DFT results

r²SCAN gives Sr₃Cu₄Ge₄ in Immm, #71 a K_0 of 68 GPa.